{"compound": "hexagonal ReNb2KSe6", "space_group": "P-6, No. 174", "method": "r2SCAN+rVV10", "computed Kane energy of the transition across the least direct gap [eV]": 2.39, "computed height of the onset of absorption above the band gap [eV]": 0.00}
{"compound": "CdAs2", "space_group": "Pna21", "method": "r2SCAN+D4", "computed Kane energy of the transition across the least direct gap [eV]": 1.78, "computed height of the onset of absorption above the band gap [eV]": 0.16}
{"compound": "monoclinic AsSeI", "space_group": "P21/c, No. 14", "method": "r2SCAN+rVV10", "computed Kane energy of the transition across the least direct gap [eV]": 0.56}
{"compound": "BiSeBr", "space_group": "Pmn21", "method": "r2SCAN+rVV10", "computed Kane energy of the transition across the least direct gap [eV]": 0.41, "computed height of the onset of absorption above the band gap [eV]": 0.25}
{"compound": "Hg2GeO4", "space_group": "Fddd", "method": "DFT (r2SCAN)", "computed Kane energy of the transition across the least direct gap [eV]": 0.00}
{"compound": "tetragonal Be2CaN2", "space_group": "I4/mcm, No. 140", "method": "DFT (r2SCAN)", "computed Kane energy of the transition across the least direct gap [eV]": 0.00}
{"compound": "orthorhombic In3NaSe3", "space_group": "Pnnm, No. 58", "method": "r2SCAN+rVV10", "computed Kane energy of the transition across the least direct gap [eV]": 0.00}
{"compound": "rhombohedral TiGaO3I", "space_group": "R-3, No. 148", "method": "DFT (r2SCAN)", "computed Kane energy of the transition across the least direct gap [eV]": 0.08}
{"compound": "Na2SnI4", "space_group": "Fmmm", "system": "gap: HSE06, wavelength: 589, thickness: 500", "method": "DFT (r2SCAN)", "computed Kane energy of the transition across the least direct gap [eV]": 1.92}
{"compound": "monoclinic Ba2P2Se6 (barium hexaselenodiphosphate(IV))", "space_group": "P21/c, No. 14", "method": "DFT (r2SCAN)", "computed Kane energy of the transition across the least direct gap [eV]": 0.26}
{"compound": "orthorhombic InZn2Si2As5", "space_group": "C2221, No. 20", "method": "r2SCAN+rVV10", "computed Kane energy of the transition across the least direct gap [eV]": 9.63}
{"compound": "monoclinic BaSe2 (barium diselenide)", "space_group": "C2/c, No. 15", "method": "r2SCAN+rVV10", "computed Kane energy of the transition across the least direct gap [eV]": 0.00}
{"compound": "orthorhombic Cs2Se (dicesium selenide)", "space_group": "Pnma, No. 62", "method": "r2SCAN+rVV10", "computed Kane energy of the transition across the least direct gap [eV]": 0.00}
{"compound": "trigonal ZrCdN2", "space_group": "P3m1, No. 156", "method": "r2SCAN+D4", "computed Kane energy of the transition across the least direct gap [eV]": 2.53, "computed height of the onset of absorption above the band gap [eV]": 0.14}
{"compound": "Na2Li2SrP2", "space_group": "R-3m", "method": "r2SCAN+rVV10", "computed Kane energy of the transition across the least direct gap [eV]": 2.28, "computed height of the onset of absorption above the band gap [eV]": 0.53}
{"compound": "Sn2Sb2Se5", "space_group": "P-3m1", "method": "r2SCAN+rVV10", "computed Kane energy of the transition across the least direct gap [eV]": 0.37, "computed height of the onset of absorption above the band gap [eV]": 0.25}
{"compound": "monoclinic Be2RbF5", "space_group": "C2, No. 5", "system": "gap: HSE06, wavelength: 589, thickness: 500", "method": "DFT (r2SCAN)", "computed Kane energy of the transition across the least direct gap [eV]": 0.74}
{"compound": "rhombohedral ZnLiO", "space_group": "R-3m, No. 166", "method": "DFT (r2SCAN)", "computed Kane energy of the transition across the least direct gap [eV]": 1.87}
{"compound": "rhombohedral RbGeBr3 (rubidium germanium tribromide)", "space_group": "R3m, No. 160", "method": "r2SCAN+rVV10", "computed Kane energy of the transition across the least direct gap [eV]": 3.52}
{"compound": "orthorhombic Cs2TeSe2", "space_group": "Imm2, No. 44", "system": "gap: HSE06, wavelength: 589, thickness: 500", "method": "r2SCAN+rVV10", "computed Kane energy of the transition across the least direct gap [eV]": 0.00}
{"compound": "MgIn2Te4", "space_group": "I-4", "method": "DFT (r2SCAN)", "computed Kane energy of the transition across the least direct gap [eV]": 6.64, "computed height of the onset of absorption above the band gap [eV]": 0.10}
{"compound": "orthorhombic InOF (indium oxide fluoride)", "space_group": "Pmn21, No. 31", "method": "r2SCAN+rVV10", "computed Kane energy of the transition across the least direct gap [eV]": 1.11}
{"compound": "orthorhombic AcScO3", "space_group": "Imma, No. 74", "method": "DFT (r2SCAN)", "computed Kane energy of the transition across the least direct gap [eV]": 0.08}
{"compound": "Hg3GeF6", "space_group": "C2/m", "method": "DFT (r2SCAN)", "computed Kane energy of the transition across the least direct gap [eV]": 4.45}
{"compound": "orthorhombic SnIn2I4", "space_group": "Cmmm, No. 65", "method": "r2SCAN+rVV10", "computed Kane energy of the transition across the least direct gap [eV]": 0.12}
{"compound": "monoclinic AuCsSe3", "space_group": "C2/c, No. 15", "method": "r2SCAN+rVV10", "computed Kane energy of the transition across the least direct gap [eV]": 0.33}
{"compound": "monoclinic BiCaNaSe3", "space_group": "Cm, No. 8", "system": "gap: HSE06, wavelength: 1550, thickness: 500", "method": "r2SCAN+rVV10", "computed Kane energy of the transition across the least direct gap [eV]": 4.95}
{"compound": "rhombohedral ScKO2", "space_group": "R-3m, No. 166", "method": "r2SCAN+rVV10", "computed Kane energy of the transition across the least direct gap [eV]": 1.12}
{"compound": "monoclinic InHgY3Br12", "space_group": "C2, No. 5", "method": "r2SCAN+rVV10", "computed Kane energy of the transition across the least direct gap [eV]": 0.00}
{"compound": "pyrargyrite (Ag3SbS3)", "space_group": "R3c", "method": "DFT (r2SCAN)", "computed Kane energy of the transition across the least direct gap [eV]": 0.08}
{"compound": "trigonal Mg2Li4ON2", "space_group": "P3m1, No. 156", "method": "r2SCAN+rVV10", "computed Kane energy of the transition across the least direct gap [eV]": 0.60}
{"compound": "monoclinic SnSeS", "space_group": "P2/m, No. 10", "method": "r2SCAN+rVV10", "computed Kane energy of the transition across the least direct gap [eV]": 0.00, "computed height of the onset of absorption above the band gap [eV]": 0.63}